Calculated properties

1. Pd5Pt2Ga3 [C2/m]: DFT (r2SCAN) interband ε<sub>2</sub> averaged over 800–2500 nm 47
2. In6Ga2Bi [C2/m]: DFT (r2SCAN) In 5s orbital occupancy per atom 1.3, centre of gravity of the occupied In 5s states with respect to the Fermi energy -4.54 eV, In 5p orbital occupancy per atom 1.6, centre of gravity of the occupied In 5p states with respect to the Fermi energy -3.68 eV, Ga 4s orbital occupancy per atom 1.2, centre of gravity of the occupied Ga 4s states with respect to the Fermi energy -5.77 eV
3. millerite (NiS): DFT (r2SCAN) worst-axis resistivity scaling figure of merit ρ<sub>0</sub> × λ 79.8 ×10⁻¹⁶ Ω m²
4. AgP3S6 [P2/c]: r²SCAN+rVV10 average Bader charge of Ag 0.47 e, average Bader charge of P 1.18 e, average Bader charge of S -0.67 e